Calculated properties

Within rev-vdW-DF2, CH adsorbed on Ni(111) is found to have a shortest adsorbate-to-substrate C–Ni bond distance of 1.83 angstrom and an internal C-H bond length of the adsorbate of 1.10 angstrom.